Computed values

a-In–Ga–Zn–O with cation ratio In:Ga:Zn = 1:2:1, O atom (neighbours Ga at 1.83 Å (which has 4 O), Ga at 1.90 Å (4 O), Zn at 2.08 Å (4 O); 2.48 Å from the defect) at an O vacancy (charge +2; the missing O was bonded to 1 In, 2 Ga and 1 Zn; nearest metals Ga at 2.4 Å, Zn at 2.5 Å, In at 2.5 Å, Ga at 2.8 Å and Ga at 3.6 Å), 1 eV broadening, energy scale calibrated to ZnO's measured peak by r2SCAN with a full core hole (remark: such values missed their lab check; a learned potential made the glass) → onset of the O K-edge absorption (where the cross-section reaches 0.25 Mb) 532.55 eV, centroid of the O K-edge absorption (over 528 to 548 eV) 538.31 eV, peak energy of the O K-edge absorption (1st of 2 peaks) 534.2 eV, peak energy of the O K-edge absorption (2nd of 2 peaks) 545.0 eV
bare Mo(110) slab, O atom (bonded to H and C, and to Mo of the surface) of intact adsorbed MeOH, coverage 0.89 per nm² by r2SCAN ΔSCF on r2SCAN+rVV10 geometries (remark: not checked against measurements; at best metastable, as a reacted form is lower) → core-level O 1s binding-energy shift (relative to O bonded to H and C in gaseous MeOH, after adding the adsorbate-free surface's work function) -0.96 eV, initial-state part of the O 1s shift (relative to O bonded to H and C in gaseous MeOH, after adding the adsorbate-free surface's work function) 2.58 eV, final-state (screening) part of the O 1s shift (relative to O bonded to H and C in gaseous MeOH, after adding the adsorbate-free surface's work function) -3.54 eV
reaction [Sc(HO2)(H2O)5]²⁺ + HO2⁻ ⇌ [Sc(HO2)2(H2O)4]⁺ + H2O in aqueous solution, ligand, in any protonation state: peroxide by ωB97M-V/C-PCM//B3LYP-D4 with no outer waters (remark: the same calculation in ωB97M-V/SMD missed its lab check) → log10 of the binding constant at 25 °C 22.0
the gas-phase dissociative ionization e⁻ + Rh(Me-amd)(C2H4)2 → Rh(Me-amd)(C2H4) + C2H4⁺ + 2 e⁻, Me-amd: N,N'-dimethylacetamidinato by r2SCAN-D4//ωB97X-D3(BJ) (remark: not checked against measurements) → thermochemical threshold energy at 0 K 11.95 eV
gas-phase dissociative ionization e⁻ + AlMe(NMe3) → AlMe⁺ + NMe3 + 2 e⁻ by r2SCAN-D4//ωB97X-D3(BJ) (remark: not checked against measurements) → thermochemical threshold energy at 0 K 8.16 eV
the gas-phase addition Ta((CH3)3CN)(N(CH3)2)3 + CH3OH → Ta((CH3)3CNH)(N(CH3)2)3(CH3O) by ωB97X-D3(BJ) → Hirshfeld charge on the Ta in the first reactant 0.67 e, H-O distance (reacting bond in the second reactant) 0.96 Å, H-O Mayer bond order (reacting bond in the second reactant) 0.98
tellurium-I, I_Te defect by r2SCAN+rVV10 → Bader charge of the I atom (defect charge +1) -0.27 e
wurtzite gallium mononitride (space group P6_3mc, No. 186), (V_Ga + Sn_Ga) complex, net spin 3 μB at charge +1 and 2 μB at charge 0 by HISS + one-dimensional multiphonon theory with HSE06 coupling (remark: the spin is unsure; from an extrapolated curve; depends on where the coupling is taken; such values missed their lab check badly, and real capture can be far faster) → direct multiphonon capture cross-section at 300 K (hole capture at charge 0) 3.5e-16 cm²
4H-SiC (space group P63mc), K on C's site, on the 2b site with 4 Si neighbours at a mean 1.88 Å, in the growth that favours it most, with chemical potentials relative to the elements of -0.28 eV for K and -0.59 eV for C by r2SCAN with HSE06 band edges (remark: a lower state may be missing; an unsure finite-size correction; not converged with the cell's size; not checked against measurements) → formation energy with Fermi level at valence band top (charge +5) 5.65 eV
the gas-phase reaction AlMe2(OEt) → AlMe2 + OEt by a collision-limit estimate on CCSD(T)//PBE0-D3(BJ) (remark: not checked against measurements) → log10 of an upper bound on the high-pressure rate constant in s⁻¹ (200 °C) -35.6, log10 of an upper bound on the high-pressure rate constant in s⁻¹ (300 °C) -26.1, log10 of an upper bound on the high-pressure rate constant in s⁻¹ (400 °C) -19.3
θ-dinickel silicide (space group P6_3/mmc, No. 194), r2SCAN structure by HSE06 (remark: the lattice has imaginary phonons at 295 K in one or more functionals) → ballistic conductance per area (across the (0001) plane) 0.891 ×10¹⁵ S/m², ballistic conductance per area (across the (10-10) plane) 0.945 ×10¹⁵ S/m², ballistic conductance per area (across the (11-20) plane) 0.921 ×10¹⁵ S/m², ballistic conductance per area (across the (10-11) plane) 0.936 ×10¹⁵ S/m²
Ag (metallic silver) (space group Fm-3m, No. 225), shear displacement of 1/2[1-10] across the (111) slip plane by PBEsol on r2SCAN geometries (remark: not checked against measurements) → unstable stacking fault energy (also relaxed sideways) 121 mJ/m²